Calculated properties

Calculations on orthorhombic K₃TcO₃ [No. 63] with r2SCAN shifted to the HSE06 gap yield an onset of direct absorption at 1 per μm of 3.21 eV, a computed onset above band gap of 0.07 eV, an onset of direct absorption at 10 per μm of 3.43 eV, a direct absorption at 589 nm of 0.00 per μm and an efficiency of an ideal solar cell 0.5 μm thick by direct absorption of 1.8 %.
Calculations on triclinic C₁₆H₂₀O₂S [No. 2] with r2SCAN+rVV10 shifted to the HSE06 gap yield an onset of direct absorption at 1 per μm of 4.85 eV, a computed onset above band gap of 0.03 eV, an onset of direct absorption at 10 per μm of 5.43 eV, a direct absorption at 589 nm of 0.00 per μm and an efficiency of an ideal solar cell 0.5 μm thick by direct absorption of 0.0 %.